First-principles data

crystal; case; method; remark; stiffened longitudinal acoustic velocity along c [km s⁻¹]
magnesium- and titanium-codoped wurtzite GaN, with 8.33% and 8.33% of cation sites occupied, respectively; stress-free, one quasi-random Ga40Mg4Ti4N48 cell; r2SCAN; not checked against measurements; 7.86
wurtzite Al0.75Sc0.25N with Be on 8.33% of the cation sites and O on 8.33% of the anion sites; stress-free, one quasi-random Al32Sc12Be4N44O4 cell; r2SCAN+rVV10; -; 9.27